Simulation summary

Within rev-vdW-DF2, the band of the bend of NH bonded to two Si (the 4th highest in wavenumber of 4 such; one mode per cell) at the reacting site after the step N-H* + SiCl4 → N-SiCl3* + HCl on β-Si₃N₄(0001) surface terminated with 6.0 NH₂ and 6.0 NH per nm² (1.5 nm² cell) (remark: such values missed their lab check in r2SCAN+rVV10; the product may have lower forms) is found to have a band position (harmonic approximation) of 953 cm^-1.
Within r2SCAN+rVV10, a loss peak (mostly the O-H stretch of hydrogen-bonded OH bonded to Si) in the infrared difference spectrum (after less before, reacting groups only, field normal to the surface, 20 cm-1 line width) of the step Zn-O-H* + Hf(NMe2)4 → Zn-O-Hf(NMe2)3* + HNMe2 (earlier: ZnMe2 binds at O-H and loses Me as CH4, then H2O replaces the grafted group's Me with OH, releasing CH4) on hydroxylated α-cristobalite SiO₂(101) (single silanols, 4.9 OH/nm²) (1.6 nm² cell) (remark: such values missed their lab check in r2SCAN+rVV10; the product may have lower forms) is found to have a band position (harmonic approximation) of 2988 cm^-1.
Within DFT-r2SCAN, an Al–N defect pair (Al_Ga–Nᵢ) in wurtzite GaN (charge 0, C1 symmetry, local vibrational mode: the 6th highest of 6, in a phonon gap) (remark: its lab check passed, but had no case like this) is found to have a harmonic wavenumber ν̃ of 380 cm^-1, a ν̃_harm (¹⁴N → ¹⁵N at the defect's N) of 378 cm^-1 and a harmonic vibrational wavenumber after ¹⁴N → ¹⁵N isotopic substitution of one N atom 1.37 Å from the defect's N of 379 cm^-1.
Within rev-vdW-DF2, the band of the wag of H bonded to two B (mixed with the motion of the slab's own bonds; Si-B stretch of BH bonded to B and Si; the lower in wavenumber of 2 such; one mode per cell) at the reacting site after the step Si-H* + B2H6 → Si-B2H5* + H2 on (2×1)-reconstructed Si(100) surface with each dimer atom capped by a single H (1.2 nm² cell) (remark: the product may have lower forms) is found to have a band position (harmonic approximation) of 481 cm^-1.
Within rev-vdW-DF2, the band of the C-H stretch of CH3 bonded to Si (mixed with the antisymmetric C-H stretch of CH3 bonded to N; one mode per cell) at the reacting site after the step SiMe3(NMe2) → SiMe3* + NMe2* on bare β-Ga2O3(010) (1.4 nm² cell) (remark: such values missed their lab check in r2SCAN+rVV10; the product may have lower forms) is found to have a band position (harmonic approximation) of 2970 cm^-1.
Within rev-vdW-DF2, the band of the bend of OH bonded to two Al (the highest in wavenumber of 3 such; one mode per cell) at the reacting site after the step O-H* + O-Hf(OH)3* → (O)2Hf(OH)2* + H2O (earlier: HfCl4 binds at O-H and loses Cl as HCl, then H2O replaces the grafted group's Cl with OH, releasing HCl (three times)) on hydroxylated α-Al2O3(0001), with 15.3 bridging OH per nm² (1.4 nm² cell) (remark: such values missed their lab check in r2SCAN+rVV10; the product may have lower forms) is found to have a band position (harmonic approximation) of 994 cm^-1.
Within rev-vdW-DF2, the band of the skeletal bend at C bonded to O and W (mixed with the skeletal bend at W bonded to four C and four Ru; the higher in wavenumber of 2 such; 2 modes per cell) at the reacting site after the step W(CO)5* → W(CO)4* + CO* (earlier: W(CO)6 dissociates at its bond to CO) on bare Ru(0001) (1.0 nm² cell) (remark: such values missed their lab check in r2SCAN+rVV10; the product may have lower forms) is found to have an intensity-weighted band center in the harmonic approximation of 483 cm^-1.
The band of the rock of SiH2 bonded to two O (mixed with the skeletal bend at SiH2 bonded to two O; one mode per cell) at the reacting site after the step O-H* + O-SiH3* → (O)2SiH2* + H2 (earlier: SiH3(NiPr2) binds at O-H and loses NiPr2 as HNiPr2) on amorphous InGaZnO₄ with a surface OH density of 6.9 nm⁻² (1.2 nm² cell) was studied in DFT-PBEsol (remark: such values missed their lab check in r2SCAN+rVV10; one small patch, and a learned potential made the glass; the product may have lower forms), where its band position (harmonic approximation) equals 661 cm^-1.
The band of the bend of OH bonded to Hf (mixed with the Hf-O stretch of OH bonded to Hf; bend of OH bonded to two Hf; one mode per cell) at the reacting site before the step O-H* + SiMe3(NMe2) → O-SiMe3* + HNMe2 on amorphous HfO₂ with a surface OH density of 6.7 nm⁻² (1.2 nm² cell) was studied in rev-vdW-DF2 (remark: such values missed their lab check in r2SCAN+rVV10; one small patch, and a learned potential made the glass; less sure, as it couples to atoms that were held), where its band position (harmonic approximation) equals 529 cm^-1.